Computed values

crystal	symmetry	system	method	result	measured
Hf$_3$MoN$_4$	Imm2	-	TPSS	D(E) averaged from about 0.2 eV below to about 0.2 eV above E$_F$ 0.349 states/eV per atom	-
GaBP$_2$	P3m1	-1% uniaxial strain along [0001]	revPBE	theoretical energy gap 0.46 eV	-
α-WO$_3$	P4/nmm	-	DFT (PBEsol)	speed of sound (shear waves, polycrystal) 3.808 km/s; θ$_D$ from elastic constants 524.5 K	WO3 (phase not stated): Debye temperature 380 K (1 to 55 K, calorimetric, heat capacity)
Ag$_3$SiP$_7$	P2$_1$/m	-	PET-OMat-S (machine-learned potential)	compression modulus 69 GPa	-
corundum-type In$_2$O$_3$	-	+2% biaxial strain in the (11-20) plane	DFT (PBEsol)	theoretical direct gap E$_g$,dir 0.962 eV	unstrained In2O3 (Ia-3): band gap 2.6 eV
NdMnAl$_9$	P6$_3$/mmc	-	DFT (PBE)	unit cell dimension a 7.356 Å; c-axis length 8.362 Å	-
Er9V4B	Cmcm	-	DFT (PBE)	volume 23.6 Å^3/atom	-
MgSnH$_3$	Cmcm	at 4 GPa	DFT (PBE)	D(E) averaged from about 0.2 eV below to about 0.2 eV above E$_F$ 0.161 states/eV per atom	-